{"formula": "hafnium zinc nitride Hf3ZnN", "sg": "Cmcm, no. 63", "xc": "DFT-r2SCAN", "magnetic moment per atom [μB/atom]": 0.0}
{"formula": "lithium zirconium niobium carbide LiZr8Nb7C16", "sg": "P-1, no. 2", "xc": "DFT-r2SCAN", "cell volume per atom [A^3/atom]": 12}